crystal & symmetry & method & result \\
\hline
CsCd₄As₃ & No. 123 & r2SCAN+rVV10 & √⟨u²⟩ per Cartesian component for Cs at 298 K 0.160 Å; √⟨u²⟩ per Cartesian component for Cd at 298 K 0.135 Å; √⟨u²⟩ per Cartesian component for As at 298 K 0.123 Å \\
La3Si6N11 & P4bm & DFT (r2SCAN) & √⟨u²⟩ per Cartesian component for La at 298 K 0.066 Å; √⟨u²⟩ per Cartesian component for Si at 298 K 0.054 Å; √⟨u²⟩ per Cartesian component for N at 298 K 0.069 Å \\
Sr₂GaGeN & No. 11 & DFT (r2SCAN) & √⟨u²⟩ per Cartesian component for Sr at 298 K 0.094 Å; √⟨u²⟩ per Cartesian component for Ga at 298 K 0.089 Å; √⟨u²⟩ per Cartesian component for Ge at 298 K 0.096 Å; √⟨u²⟩ per Cartesian component for N at 298 K 0.098 Å \\
NbGe2 & P6422 & DFT (r2SCAN) & √⟨u²⟩ per Cartesian component for Nb at 298 K 0.057 Å; √⟨u²⟩ per Cartesian component for Ge at 298 K 0.068 Å \\
NaNbS₆ & No. 9 & DFT (r2SCAN) & √⟨u²⟩ per Cartesian component for Na at 298 K 0.195 Å; √⟨u²⟩ per Cartesian component for Nb at 298 K 0.105 Å; √⟨u²⟩ per Cartesian component for S at 298 K 0.131 Å \\
Bi4O7 & P-1 & DFT (r2SCAN) & √⟨u²⟩ per Cartesian component for Bi at 298 K 0.086 Å; √⟨u²⟩ per Cartesian component for O at 298 K 0.113 Å \\
MoPt & No. 51 & DFT (r2SCAN) & √⟨u²⟩ per Cartesian component for Mo at 298 K 0.052 Å; √⟨u²⟩ per Cartesian component for Pt at 298 K 0.052 Å \\
LiFeGe₂O₆ & No. 15 & r2SCAN+U & √⟨u²⟩ per Cartesian component for Li at 298 K 0.134 Å; √⟨u²⟩ per Cartesian component for Fe at 298 K 0.071 Å; √⟨u²⟩ per Cartesian component for Ge at 298 K 0.070 Å; √⟨u²⟩ per Cartesian component for O at 298 K 0.084 Å \\